{"formula": "InCl", "sg": "Fm-3m, #225", "xc": "r²SCAN", "high-frequency dielectric constant ε_∞ (r2SCAN)": 5.50}